Computed values

We ran TASK on an O vacancy with added N near the interface of orthorhombic Hf0.5Zr0.5O2(100) on amorphous SiO2 (in o-Hf0.5Zr0.5O2, 0.7 Å away from interface 1) (remark: one site in one model; a metastable level in HSE06; includes a wider rearrangement of the stack; the same calculation in HSE06 missed its lab check) and found that its transition level above valence band of orthorhombic Hf0.5Zr0.5O2 (+3/+2) is 1.77 eV, its transition level above valence band of orthorhombic Hf0.5Zr0.5O2 (+2/+1) is 1.71 eV and its transition level above valence band of orthorhombic Hf0.5Zr0.5O2 (+1/0) is 1.80 eV.